Computed values

* Al₂CuNi₂ (P3m1, no. 156): DFT (PBEsol) lowest q = 0 optical phonon frequency ν_opt (minus sign if imaginary) 83.61 cm⁻¹
* GaO₂V (R3̄m, no. 166): PET-MAD-S 1.6 (machine-learned potential) lowest q = 0 optical phonon frequency ν_opt (minus sign if imaginary) 124.2 cm⁻¹
* Co₂La₂Mg (Immm, no. 71): DFT (PBEsol) lowest q = 0 optical phonon frequency ν_opt (minus sign if imaginary) 82.49 cm⁻¹
* Au₅Ta (Amm2, no. 38): DFT (r2SCAN) lowest q = 0 optical phonon frequency ν_opt (minus sign if imaginary) 32.79 cm⁻¹
* IrRh4In5 (P4/mmm): MACE-MPA-0 (machine-learned potential) lowest q = 0 optical phonon frequency ν_opt (minus sign if imaginary) 48.49 cm⁻¹
* La2FeCoCGe2 (Cm): PET-OMat-S (machine-learned potential) lowest q = 0 optical phonon frequency ν_opt (minus sign if imaginary) 95.96 cm⁻¹
* AgCo₂Ru (P3m1, no. 156): DFT (PBEsol) lowest q = 0 optical phonon frequency ν_opt (minus sign if imaginary) 68.53 cm⁻¹
* AlPSSi (P3m1, no. 156): DFT (LDA) lowest q = 0 optical phonon frequency ν_opt (minus sign if imaginary) 90.53 cm⁻¹
* BeBr₃Cs (Cmc2₁, no. 36): DFT (PBEsol) lowest q = 0 optical phonon frequency ν_opt (minus sign if imaginary) 32.39 cm⁻¹, average high-frequency dielectric constant 3.024, isotropically averaged refractive index n(λ → ∞) 1.739
* Cu₂S₅Sb₂ (C2/m, no. 12): rVV10 lowest q = 0 optical phonon frequency ν_opt (minus sign if imaginary) 40.94 cm⁻¹
* Al₂InP₂Sb (I4̄m2, no. 119): DFT (PBEsol) lowest q = 0 optical phonon frequency ν_opt (minus sign if imaginary) 66.11 cm⁻¹
* CuIn₅ (I4/mcm, no. 140): DFT (PBEsol) lowest q = 0 optical phonon frequency ν_opt (minus sign if imaginary) 36.68 cm⁻¹